interstitial oxygen near the interface between amorphous HfO2 and the underlying amorphous InGa3Zn2O8 (0.1 Å from interface 2 inside amorphous HfO2, coordinated by 1 Hf + 2 O in the +2 charge state and by 2 Hf + 1 In in the -2 state) was studied in HISS (remark: one site in one model; a metastable level in HSE06; not converged with the cell's size; the same calculation in HSE06 missed its lab check), where its transition level above valence band of amorphous InGa3Zn2O8 (-1/-2) equals 1.90 eV.